Computed values

HSEsol gives AlScIn2N4 in Pm a calculated minimum direct band gap of 2.021 eV.